Calculations on the elementary step Al(C₂H₅)₂(CH₃O)* → Al(C₂H₅)₂* + CH₃O* on the Al-terminated D0₂₃-ZrAl₃(110) slab with rev-vdW-DF2 (remark: a reactant or product has no intact minimum) yield a d(Al–O) at the transition state for the bond being cleaved of 2.56 Å, a modulus of the imaginary harmonic frequency of the transition structure on a rigid slab of 169 cm^-1, a total net Bader charge of the adsorbed species in the TS geometry of -1.19 e and a ZPVE correction to the forward barrier height of -0.03 eV.